CrVO3 (R-3) by PBE => maximum local magnetic moment 2.22 Bohr magnetons, magnetisation μ_0M 0.00 T, Fermi-level spin polarization magnitude 0.0 %, energy of the lowest non-ferromagnetic order relative to the ferromagnetic state -99 meV per magnetic atom
Na6CeO5 (No. 107) by r2SCAN+rVV10 => volume 14.0 Å³ per atom
ZrOsB (No. 51) by r²SCAN => net spin moment 0.00 μ_B/atom
LaCeTeF4 (R3m) by HSE06 => maximum local magnetic moment 0.95 Bohr magnetons, magnetisation μ_0M 0.09 T, energy of the lowest non-ferromagnetic order relative to the ferromagnetic state 0.0 meV per magnetic atom